Relaxed structures from a DFT study of a neutral In atom on Si's site in Br-covered Si(001)-2×1

They can include metastable forms and reference structures, such as a clean host or a free molecule. Learned potentials proposed many of the starting structures, and made any amorphous part.

A slab (Br16H32InSi223, net moment 1 μB), relaxed in r2SCAN+rVV10 with the first 64 atoms held:
272
Lattice="15.3748 0 0 0 15.3748 0 0 0 32.5" pbc="T T F"
H 1.133 1.922 6
H 2.711 1.922 6
H 4.977 1.922 6
H 6.554 1.922 6
H 8.82 1.922 6
H 10.398 1.922 6
H 12.664 1.922 6
H 14.242 1.922 6
H 1.133 5.766 6
H 2.711 5.766 6
H 4.977 5.766 6
H 6.554 5.766 6
H 8.82 5.766 6
H 10.398 5.766 6
H 12.664 5.766 6
H 14.242 5.766 6
H 1.133 9.609 6
H 2.711 9.609 6
H 4.977 9.609 6
H 6.554 9.609 6
H 8.82 9.609 6
H 10.398 9.609 6
H 12.664 9.609 6
H 14.242 9.609 6
H 1.133 13.453 6
H 2.711 13.453 6
H 4.977 13.453 6
H 6.554 13.453 6
H 8.82 13.453 6
H 10.398 13.453 6
H 12.664 13.453 6
H 14.242 13.453 6
Si 0 1.922 6.968
Si 3.844 1.922 6.968
Si 7.687 1.922 6.968
Si 11.531 1.922 6.968
Si 0 5.766 6.968
Si 3.844 5.766 6.968
Si 7.687 5.766 6.968
Si 11.531 5.766 6.968
Si 0 9.609 6.968
Si 3.844 9.609 6.968
Si 7.687 9.609 6.968
Si 11.531 9.609 6.968
Si 0 13.453 6.968
Si 3.844 13.453 6.968
Si 7.687 13.453 6.968
Si 11.531 13.453 6.968
Si 0 0 8.327
Si 3.844 0 8.327
Si 7.687 0 8.327
Si 11.531 0 8.327
Si 0 3.844 8.327
Si 3.844 3.844 8.327
Si 7.687 3.844 8.327
Si 11.531 3.844 8.327
Si 0 7.687 8.327
Si 3.844 7.687 8.327
Si 7.687 7.687 8.327
Si 11.531 7.687 8.327
Si 0 11.531 8.327
Si 3.844 11.531 8.327
Si 7.687 11.531 8.327
Si 11.531 11.531 8.327
Si 5.765 -0.001 9.688
Si 9.608 -0.001 9.683
Si 1.922 3.843 9.683
Si 5.765 3.843 9.689
Si 9.609 3.843 9.683
Si 13.455 3.842 9.687
Si 1.922 7.687 9.683
Si 5.765 7.687 9.689
Si 9.609 7.687 9.683
Si 13.455 7.687 9.687
Si 1.92 11.535 9.679
Si 5.766 11.532 9.688
Si 9.608 11.532 9.682
Si 13.456 11.536 9.683
Si 1.921 15.372 9.68
Si 13.456 15.369 9.683
Si 1.917 1.919 11.035
Si 9.608 1.92 11.039
Si 13.461 1.913 11.038
Si 1.921 5.765 11.041
Si 9.61 5.765 11.04
Si 13.454 5.765 11.048
Si 1.913 9.614 11.031
Si 5.764 9.61 11.049
Si 9.607 9.61 11.038
Si 13.459 9.617 11.037
Si 1.917 13.454 11.04
Si 9.605 13.453 11.041
Si 5.765 1.921 11.05
Si 5.765 5.765 11.05
Si 5.762 13.453 11.052
Si 13.448 13.452 11.051
Si 0.006 1.917 12.404
Si 3.832 1.913 12.397
Si 7.692 1.922 12.408
Si 11.537 1.906 12.385
Si 0.007 5.763 12.408
Si 3.84 5.766 12.41
Si 7.694 5.764 12.405
Si 11.528 5.764 12.403
Si 0.005 9.61 12.404
Si 3.827 9.623 12.391
Si 7.691 9.607 12.407
Si 11.536 9.623 12.384
Si 0.001 13.451 12.405
Si 3.832 13.455 12.405
Si 7.689 13.452 12.408
Si 11.519 13.452 12.407
Si 11.538 3.82 13.736
Si 3.813 7.706 13.747
Si 11.536 7.709 13.734
Si 3.826 0 13.768
Si 7.69 0.001 13.769
Si 11.514 -0.001 13.765
Si 0.01 3.838 13.765
Si 3.821 3.832 13.756
Si 7.703 3.846 13.768
Si 0.006 7.688 13.765
Si 7.699 7.684 13.766
Si 0.001 11.53 13.766
Si 3.823 11.534 13.765
Si 7.689 11.529 13.767
Si 11.513 11.53 13.764
Si 0.003 15.372 13.767
Si 5.757 0.001 15.108
Si 9.601 0.001 15.149
Si 5.761 3.827 15.099
Si 9.643 3.825 15.115
Si 13.453 3.837 15.103
Si 5.748 7.711 15.084
Si 9.641 7.7 15.112
Si 13.45 7.685 15.103
Si 1.912 11.53 15.148
Si 5.754 11.533 15.105
Si 9.6 11.526 15.148
Si 13.444 11.528 15.105
Si 1.913 15.371 15.149
Si 13.445 15.371 15.105
Si 1.92 3.839 15.154
Si 1.918 7.686 15.152
Si 5.592 5.779 16.361
Si 9.724 5.765 16.409
Si 1.91 1.916 16.521
Si 5.756 1.917 16.471
Si 9.595 1.924 16.52
Si 13.442 1.917 16.458
Si 1.892 5.762 16.522
Si 13.467 5.761 16.454
Si 1.906 9.61 16.519
Si 5.747 9.617 16.463
Si 9.595 9.602 16.515
Si 13.44 9.606 16.456
Si 13.441 13.449 16.457
Si 1.909 13.45 16.519
Si 5.753 13.454 16.46
Si 9.597 13.45 16.515
Si 11.549 1.913 17.845
Si 11.586 5.756 17.83
Si 11.546 9.605 17.843
Si 15.327 9.606 17.85
Si 3.861 13.449 17.85
Si 7.644 13.449 17.848
Si 11.548 13.447 17.845
Si 15.33 13.448 17.849
Si 3.86 1.915 17.853
Si 7.646 1.872 17.866
Si 15.33 1.915 17.851
In 7.675 5.748 17.868
Si 3.831 5.761 17.863
Si 15.333 5.76 17.856
Si 3.857 9.608 17.851
Si 7.641 9.65 17.855
Si 3.873 3.831 19.219
Si 11.545 3.837 19.201
Si 15.308 3.835 19.214
Si 3.864 7.691 19.216
Si 11.545 7.678 19.195
Si 15.305 7.685 19.211
Si 3.868 11.53 19.213
Si 11.558 11.525 19.205
Si 15.311 11.527 19.212
Si 7.621 11.554 19.214
Si 7.625 15.342 19.217
Si 3.872 15.368 19.215
Si 11.559 15.367 19.207
Si 15.313 15.368 19.213
Si 7.593 3.694 19.311
Si 7.579 7.836 19.299
Si 1.902 3.834 20.48
Si 9.594 3.8 20.497
Si 1.896 7.686 20.48
Si 9.586 7.686 20.48
Si 1.901 11.527 20.48
Si 9.592 11.521 20.474
Si 1.904 15.367 20.48
Si 9.596 15.359 20.479
Si 5.722 3.795 20.709
Si 13.422 3.833 20.656
Si 5.716 7.713 20.704
Si 13.42 7.68 20.654
Si 5.741 11.526 20.668
Si 13.43 11.524 20.658
Si 5.743 15.364 20.67
Si 13.431 15.366 20.659
Si 1.904 1.912 21.812
Si 9.611 1.889 21.832
Si 9.574 5.749 21.792
Si 1.899 5.759 21.804
Si 1.899 9.608 21.811
Si 9.599 9.608 21.815
Si 1.898 13.447 21.812
Si 9.594 13.439 21.81
Si 13.422 5.757 22.046
Si 5.719 1.889 22.1
Si 13.428 1.911 22.056
Si 5.741 5.755 22.058
Si 5.716 9.625 22.093
Si 13.426 9.602 22.051
Si 5.734 13.445 22.067
Si 13.423 13.444 22.052
Si 0.072 1.913 23.291
Si 3.707 1.895 23.331
Si 7.764 1.903 23.299
Si 11.427 1.894 23.324
Si 0.067 5.757 23.288
Si 3.722 5.757 23.299
Si 7.759 5.752 23.294
Si 11.403 5.753 23.284
Si 0.068 9.602 23.292
Si 3.705 9.617 23.326
Si 7.76 9.6 23.292
Si 11.419 9.605 23.308
Si 0.062 13.445 23.29
Si 3.714 13.445 23.315
Si 7.762 13.441 23.293
Si 11.413 13.441 23.308
Si 0.684 3.837 24.503
Si 3.096 3.837 24.513
Si 8.38 3.829 24.503
Si 10.794 3.831 24.504
Si 0.682 7.678 24.502
Si 3.095 7.678 24.512
Si 8.379 7.677 24.501
Si 10.792 7.675 24.501
Si 0.667 11.527 24.509
Si 3.076 11.532 24.532
Si 8.378 11.52 24.505
Si 10.792 11.521 24.521
Si 0.666 15.362 24.509
Si 3.074 15.356 24.536
Si 8.38 15.359 24.513
Si 10.795 15.355 24.534
Br 3.824 3.842 26.611
Br 7.644 3.829 26.599
Br 11.52 3.839 26.604
Br 15.319 3.837 26.597
Br 3.823 7.677 26.61
Br 7.642 7.675 26.597
Br 11.521 7.669 26.599
Br 15.319 7.681 26.597
Br 3.795 11.528 26.633
Br 7.618 11.516 26.592
Br 11.496 11.518 26.627
Br 15.283 11.527 26.596
Br 11.488 15.342 26.644
Br 3.79 15.36 26.638
Br 7.614 15.352 26.598
Br 15.274 15.368 26.593

A slab (Br16H32InSi223, net moment 1 μB), relaxed in r2SCAN+rVV10 with the first 64 atoms held:
272
Lattice="15.3748 0 0 0 15.3748 0 0 0 32.5" pbc="T T F"
H 1.133 1.922 6
H 2.711 1.922 6
H 4.977 1.922 6
H 6.554 1.922 6
H 8.82 1.922 6
H 10.398 1.922 6
H 12.664 1.922 6
H 14.242 1.922 6
H 1.133 5.766 6
H 2.711 5.766 6
H 4.977 5.766 6
H 6.554 5.766 6
H 8.82 5.766 6
H 10.398 5.766 6
H 12.664 5.766 6
H 14.242 5.766 6
H 1.133 9.609 6
H 2.711 9.609 6
H 4.977 9.609 6
H 6.554 9.609 6
H 8.82 9.609 6
H 10.398 9.609 6
H 12.664 9.609 6
H 14.242 9.609 6
H 1.133 13.453 6
H 2.711 13.453 6
H 4.977 13.453 6
H 6.554 13.453 6
H 8.82 13.453 6
H 10.398 13.453 6
H 12.664 13.453 6
H 14.242 13.453 6
Si 0 1.922 6.968
Si 3.844 1.922 6.968
Si 7.687 1.922 6.968
Si 11.531 1.922 6.968
Si 0 5.766 6.968
Si 3.844 5.766 6.968
Si 7.687 5.766 6.968
Si 11.531 5.766 6.968
Si 0 9.609 6.968
Si 3.844 9.609 6.968
Si 7.687 9.609 6.968
Si 11.531 9.609 6.968
Si 0 13.453 6.968
Si 3.844 13.453 6.968
Si 7.687 13.453 6.968
Si 11.531 13.453 6.968
Si 0 0 8.327
Si 3.844 0 8.327
Si 7.687 0 8.327
Si 11.531 0 8.327
Si 0 3.844 8.327
Si 3.844 3.844 8.327
Si 7.687 3.844 8.327
Si 11.531 3.844 8.327
Si 0 7.687 8.327
Si 3.844 7.687 8.327
Si 7.687 7.687 8.327
Si 11.531 7.687 8.327
Si 0 11.531 8.327
Si 3.844 11.531 8.327
Si 7.687 11.531 8.327
Si 11.531 11.531 8.327
Si 1.923 0.002 9.683
Si 5.766 0.001 9.69
Si 9.612 -0.001 9.683
Si 13.454 0.001 9.69
Si 1.923 3.846 9.684
Si 5.754 3.829 9.672
Si 9.618 3.833 9.673
Si 13.452 3.846 9.691
Si 1.922 7.689 9.685
Si 5.768 7.688 9.692
Si 9.605 7.686 9.691
Si 13.452 7.689 9.692
Si 1.922 11.533 9.683
Si 5.755 11.55 9.673
Si 9.616 11.54 9.677
Si 13.452 11.531 9.692
Si 1.928 1.924 11.042
Si 9.616 1.918 11.044
Si 5.756 5.738 11.022
Si 9.617 5.744 11.028
Si 1.923 5.767 11.043
Si 1.92 9.612 11.042
Si 5.752 9.638 11.022
Si 9.614 9.623 11.035
Si 1.927 13.455 11.042
Si 9.615 13.455 11.046
Si 5.774 1.92 11.055
Si 13.459 1.923 11.053
Si 13.45 5.768 11.058
Si 13.448 9.61 11.058
Si 5.773 13.458 11.056
Si 13.459 13.454 11.053
Si 7.675 5.633 12.33
Si 7.666 9.754 12.335
Si 0.014 1.924 12.408
Si 3.845 1.923 12.407
Si 7.703 1.896 12.413
Si 11.533 1.924 12.409
Si 0.008 5.768 12.41
Si 3.843 5.762 12.403
Si 11.519 5.771 12.418
Si 0.006 9.613 12.41
Si 3.838 9.622 12.404
Si 11.519 9.609 12.421
Si 0.013 13.456 12.408
Si 3.844 13.46 12.407
Si 7.702 13.482 12.414
Si 11.533 13.456 12.41
Si 0.021 0.003 13.77
Si 3.845 0.004 13.771
Si 7.711 0.002 13.778
Si 11.534 0.003 13.771
Si 0.021 3.846 13.77
Si 3.845 3.845 13.768
Si 7.715 3.803 13.76
Si 11.535 3.845 13.772
Si 0.021 7.69 13.77
Si 3.812 7.692 13.758
In 7.757 7.684 13.775
Si 11.561 7.689 13.79
Si 0.019 11.535 13.77
Si 3.843 11.539 13.769
Si 11.533 11.536 13.773
Si 7.711 11.577 13.767
Si 5.778 0.006 15.112
Si 13.466 0.004 15.112
Si 5.781 3.843 15.101
Si 13.467 3.847 15.112
Si 13.485 7.691 15.118
Si 5.776 11.545 15.107
Si 13.466 11.536 15.113
Si 1.935 0.005 15.152
Si 9.626 0.004 15.157
Si 1.935 3.845 15.15
Si 9.625 3.853 15.153
Si 1.914 7.693 15.155
Si 5.613 7.702 15.216
Si 1.933 11.54 15.152
Si 9.625 11.531 15.156
Si 9.755 7.694 15.29
Si 1.939 1.925 16.523
Si 5.782 1.928 16.464
Si 9.632 1.93 16.523
Si 13.471 1.925 16.465
Si 1.947 5.767 16.52
Si 5.789 5.751 16.476
Si 13.478 5.766 16.468
Si 1.945 9.618 16.521
Si 5.778 9.64 16.486
Si 13.476 9.617 16.469
Si 1.938 13.459 16.524
Si 5.781 13.46 16.466
Si 9.631 13.454 16.524
Si 13.47 13.458 16.465
Si 9.677 5.747 16.567
Si 9.674 9.636 16.569
Si 3.892 1.926 17.855
Si 7.677 1.929 17.851
Si 11.585 1.927 17.859
Si 15.363 1.926 17.854
Si 11.612 5.743 17.894
Si 3.887 5.759 17.871
Si 7.691 5.773 17.856
Si 15.369 5.767 17.856
Si 3.882 9.633 17.878
Si 7.687 9.614 17.857
Si 11.61 9.642 17.895
Si 15.367 9.619 17.857
Si 3.891 13.462 17.857
Si 7.676 13.458 17.852
Si 11.584 13.459 17.86
Si 15.362 13.46 17.855
Si 3.91 0.007 19.218
Si 7.665 0.006 19.212
Si 11.601 0.006 19.218
Si 15.351 0.006 19.217
Si 3.91 3.837 19.229
Si 7.669 3.849 19.214
Si 11.622 3.83 19.244
Si 15.356 3.845 19.219
Si 3.92 7.694 19.214
Si 7.671 7.693 19.216
Si 11.611 7.692 19.221
Si 15.358 7.693 19.213
Si 7.668 11.538 19.215
Si 15.355 11.541 19.219
Si 3.907 11.552 19.233
Si 11.621 11.555 19.245
Si 1.943 0.007 20.484
Si 9.632 0.007 20.48
Si 1.943 3.845 20.491
Si 9.637 3.847 20.483
Si 1.949 7.694 20.482
Si 9.639 7.693 20.481
Si 1.94 11.545 20.494
Si 9.636 11.541 20.484
Si 5.791 0.007 20.664
Si 13.478 0.007 20.671
Si 5.795 3.848 20.668
Si 13.493 3.838 20.687
Si 5.795 7.694 20.667
Si 13.484 7.693 20.671
Si 5.794 11.541 20.669
Si 13.492 11.549 20.688
Si 1.946 1.923 21.819
Si 9.634 1.926 21.811
Si 1.95 5.772 21.811
Si 9.638 5.771 21.807
Si 1.95 9.616 21.811
Si 9.638 9.616 21.807
Si 1.944 13.467 21.821
Si 9.633 13.462 21.811
Si 5.794 1.926 22.061
Si 13.488 1.92 22.076
Si 5.794 5.771 22.059
Si 13.486 5.771 22.065
Si 5.794 9.616 22.059
Si 13.486 9.616 22.065
Si 5.794 13.462 22.062
Si 13.488 13.468 22.077
Si 0.128 1.922 23.318
Si 3.777 1.927 23.301
Si 7.811 1.926 23.304
Si 11.461 1.927 23.3
Si 0.127 5.773 23.306
Si 3.777 5.772 23.3
Si 7.813 5.772 23.298
Si 11.463 5.772 23.298
Si 0.127 9.615 23.306
Si 3.776 9.616 23.3
Si 7.813 9.616 23.298
Si 11.463 9.616 23.298
Si 0.127 13.468 23.32
Si 3.777 13.462 23.302
Si 7.811 13.462 23.304
Si 11.46 13.461 23.3
Si 0.756 0.008 24.535
Si 3.167 0.007 24.518
Si 8.432 0.007 24.517
Si 10.844 0.007 24.512
Si 10.844 3.85 24.509
Si 0.747 3.851 24.516
Si 3.159 3.85 24.511
Si 8.431 3.851 24.51
Si 0.748 7.694 24.516
Si 3.16 7.694 24.511
Si 8.432 7.694 24.509
Si 10.845 7.694 24.508
Si 0.747 11.538 24.516
Si 3.159 11.538 24.511
Si 8.431 11.537 24.509
Si 10.844 11.538 24.509
Br 0.033 0.009 26.634
Br 3.917 0.008 26.608
Br 7.712 0.007 26.618
Br 11.593 0.006 26.603
Br 0.016 3.855 26.613
Br 3.894 3.851 26.607
Br 7.699 3.851 26.607
Br 11.579 3.85 26.605
Br 0.018 7.694 26.613
Br 3.898 7.695 26.605
Br 7.702 7.694 26.606
Br 11.582 7.694 26.603
Br 0.016 11.534 26.613
Br 3.894 11.538 26.606
Br 7.699 11.536 26.606
Br 11.58 11.538 26.604

A slab (Br15H32InSi223), relaxed in r2SCAN+rVV10 with the first 64 atoms held:
271
Lattice="15.3748 0 0 0 15.3748 0 0 0 32.5" pbc="T T F"
H 1.133 1.922 6
H 2.711 1.922 6
H 4.977 1.922 6
H 6.554 1.922 6
H 8.82 1.922 6
H 10.398 1.922 6
H 12.664 1.922 6
H 14.242 1.922 6
H 1.133 5.766 6
H 2.711 5.766 6
H 4.977 5.766 6
H 6.554 5.766 6
H 8.82 5.766 6
H 10.398 5.766 6
H 12.664 5.766 6
H 14.242 5.766 6
H 1.133 9.609 6
H 2.711 9.609 6
H 4.977 9.609 6
H 6.554 9.609 6
H 8.82 9.609 6
H 10.398 9.609 6
H 12.664 9.609 6
H 14.242 9.609 6
H 1.133 13.453 6
H 2.711 13.453 6
H 4.977 13.453 6
H 6.554 13.453 6
H 8.82 13.453 6
H 10.398 13.453 6
H 12.664 13.453 6
H 14.242 13.453 6
Si 0 1.922 6.968
Si 3.844 1.922 6.968
Si 7.687 1.922 6.968
Si 11.531 1.922 6.968
Si 0 5.766 6.968
Si 3.844 5.766 6.968
Si 7.687 5.766 6.968
Si 11.531 5.766 6.968
Si 0 9.609 6.968
Si 3.844 9.609 6.968
Si 7.687 9.609 6.968
Si 11.531 9.609 6.968
Si 0 13.453 6.968
Si 3.844 13.453 6.968
Si 7.687 13.453 6.968
Si 11.531 13.453 6.968
Si 0 0 8.327
Si 3.844 0 8.327
Si 7.687 0 8.327
Si 11.531 0 8.327
Si 0 3.844 8.327
Si 3.844 3.844 8.327
Si 7.687 3.844 8.327
Si 11.531 3.844 8.327
Si 0 7.687 8.327
Si 3.844 7.687 8.327
Si 7.687 7.687 8.327
Si 11.531 7.687 8.327
Si 0 11.531 8.327
Si 3.844 11.531 8.327
Si 7.687 11.531 8.327
Si 11.531 11.531 8.327
Si 1.922 0 9.682
Si 5.766 0 9.688
Si 9.609 0 9.681
Si 13.453 0 9.687
Si 1.922 3.844 9.682
Si 5.766 3.844 9.687
Si 9.609 3.844 9.681
Si 13.453 3.845 9.686
Si 1.922 7.687 9.682
Si 5.766 7.687 9.687
Si 9.609 7.687 9.681
Si 13.453 7.687 9.687
Si 1.922 11.531 9.682
Si 5.766 11.531 9.687
Si 9.609 11.531 9.681
Si 13.453 11.53 9.686
Si 1.922 1.922 11.038
Si 5.767 1.922 11.048
Si 9.609 1.922 11.037
Si 13.452 1.923 11.046
Si 1.922 5.766 11.038
Si 5.766 5.766 11.049
Si 9.609 5.766 11.037
Si 13.452 5.766 11.048
Si 1.922 9.609 11.038
Si 5.766 9.609 11.049
Si 9.609 9.609 11.037
Si 13.452 9.609 11.048
Si 1.922 13.453 11.038
Si 5.767 13.453 11.048
Si 9.609 13.453 11.037
Si 13.452 13.452 11.046
Si 0.004 1.923 12.4
Si 3.839 1.923 12.401
Si 7.695 1.922 12.402
Si 11.525 1.923 12.4
Si 0.005 5.766 12.401
Si 3.838 5.766 12.402
Si 7.695 5.766 12.402
Si 11.525 5.766 12.401
Si 0.005 9.608 12.401
Si 3.838 9.609 12.402
Si 7.695 9.609 12.403
Si 11.525 9.609 12.401
Si 0.004 13.451 12.4
Si 3.839 13.453 12.401
Si 7.695 13.452 12.402
Si 11.525 13.452 12.4
Si 0.004 0 13.755
Si 3.837 0 13.76
Si 7.7 0 13.761
Si 11.522 0 13.756
Si 0.007 3.844 13.761
Si 3.835 3.844 13.761
Si 7.699 3.844 13.762
Si 11.521 3.845 13.76
Si 0.007 7.687 13.761
Si 3.835 7.688 13.762
Si 7.699 7.687 13.763
Si 11.521 7.688 13.761
Si 0.007 11.53 13.761
Si 3.835 11.531 13.761
Si 7.699 11.53 13.762
Si 11.521 11.531 13.76
Si 1.917 0 15.127
Si 5.77 0 15.1
Si 9.615 0 15.139
Si 13.449 0 15.098
Si 1.92 3.844 15.138
Si 5.767 3.844 15.099
Si 9.612 3.845 15.142
Si 13.45 3.845 15.102
Si 1.921 7.687 15.138
Si 5.767 7.687 15.101
Si 9.612 7.687 15.143
Si 13.451 7.687 15.102
Si 1.92 11.53 15.138
Si 5.767 11.531 15.099
Si 9.612 11.53 15.142
Si 13.45 11.53 15.102
Si 13.449 1.922 16.45
Si 13.449 13.453 16.45
Si 1.916 1.917 16.496
Si 5.77 1.923 16.451
Si 9.615 1.921 16.507
Si 1.92 5.766 16.506
Si 5.768 5.765 16.451
Si 9.613 5.766 16.512
Si 13.448 5.767 16.455
Si 1.92 9.608 16.506
Si 5.768 9.61 16.451
Si 9.613 9.609 16.512
Si 13.448 9.608 16.455
Si 1.916 13.458 16.496
Si 5.77 13.452 16.451
Si 9.615 13.454 16.507
Si 3.867 1.914 17.822
Si 7.667 1.921 17.838
Si 11.563 1.925 17.846
Si 15.343 1.918 17.832
Si 3.873 5.765 17.834
Si 7.66 5.765 17.84
Si 15.342 5.766 17.837
Si 3.873 9.61 17.834
Si 7.66 9.61 17.84
Si 15.342 9.609 17.837
Si 11.563 13.449 17.846
Si 3.867 13.46 17.822
Si 7.666 13.454 17.838
Si 15.343 13.457 17.832
Si 11.561 5.769 17.851
Si 11.561 9.606 17.851
Si 3.886 0 19.19
Si 7.647 0 19.199
Si 11.576 0 19.201
Si 15.329 0 19.196
Si 3.876 3.832 19.177
Si 7.659 3.842 19.198
Si 11.579 3.847 19.213
Si 15.329 3.839 19.189
Si 3.89 7.687 19.195
Si 7.647 7.687 19.199
Si 11.57 7.687 19.221
Si 15.325 7.688 19.196
Si 3.876 11.543 19.177
Si 7.659 11.533 19.198
Si 11.579 11.527 19.212
Si 15.329 11.536 19.189
Si 1.922 0 20.46
Si 9.612 0 20.47
Si 1.916 3.84 20.455
Si 9.617 3.856 20.489
Si 1.919 7.687 20.456
Si 9.598 7.687 20.49
Si 1.916 11.535 20.455
Si 9.617 11.519 20.489
Si 5.763 0 20.641
Si 13.454 0 20.648
Si 5.758 3.816 20.605
Si 5.77 7.687 20.641
Si 5.758 11.559 20.606
Si 13.467 3.845 20.652
Si 13.457 7.687 20.659
Si 13.467 11.53 20.652
Si 1.922 1.922 21.787
Si 9.61 1.922 21.802
Si 1.91 5.764 21.779
Si 9.599 5.778 21.837
Si 1.909 9.611 21.779
Si 9.599 9.597 21.837
Si 1.922 13.453 21.787
Si 9.61 13.453 21.802
Si 5.764 1.918 22.035
Si 13.456 1.921 22.042
Si 5.753 5.724 21.982
Si 5.753 9.651 21.982
Si 5.764 13.457 22.035
Si 13.456 13.454 22.042
Si 13.472 5.764 22.053
Si 13.472 9.611 22.053
Si 3.757 5.736 23.227
Si 3.757 9.639 23.227
Si 0.099 1.92 23.279
Si 3.748 1.922 23.276
Si 7.777 1.887 23.287
Si 11.441 1.923 23.288
Si 7.712 5.631 23.262
Si 0.116 5.782 23.31
Si 11.462 5.776 23.304
Si 0.115 9.592 23.31
Si 11.462 9.599 23.304
Si 7.712 9.744 23.262
Si 0.099 13.455 23.279
Si 3.748 13.453 23.276
Si 7.778 13.488 23.288
Si 11.441 13.453 23.288
Si 3.249 7.687 24.408
Si 0.721 0 24.491
Si 3.133 0 24.485
Si 8.412 0 24.5
Si 10.824 0 24.497
Si 0.715 3.842 24.489
Si 3.126 3.845 24.485
Si 8.401 3.787 24.478
Si 10.814 3.845 24.494
Si 0.836 7.687 24.529
In 8.473 7.688 24.537
Si 0.715 11.533 24.489
Si 3.126 11.53 24.485
Si 10.815 11.53 24.494
Si 8.402 11.588 24.478
Si 11.076 7.687 24.619
Br 4.288 7.689 26.39
Br 12.225 7.688 26.518
Br 0 0 26.592
Br 3.877 0.001 26.579
Br 7.684 0 26.6
Br 11.566 0.001 26.591
Br 15.323 3.847 26.575
Br 3.84 3.866 26.589
Br 7.653 3.948 26.576
Br 11.496 3.858 26.611
Br 7.654 11.426 26.576
Br 3.84 11.507 26.589
Br 11.497 11.516 26.611
Br 15.323 11.527 26.575
Br 0.427 7.687 26.717
